{"formula": "amorphous InGaZnO4", "case": "Zn atom (bonded to 4 O; 3.58 Å from the defect) at an O vacancy holding two H (charge +2; as one H on metal and a hydroxyl; the missing O was bonded to 2 Ga and 1 Zn; nearest metals Ga at 1.8 Å, Ga at 1.9 Å, Zn at 2.5 Å, Zn at 3.9 Å and Ga at 3.9 Å)", "xc": "DFT-r2SCAN", "remark": "such values missed their lab check; a learned potential made the glass", "C_Q(⁶⁷Zn) [MHz]": -27.0, "ηQ": 0.74}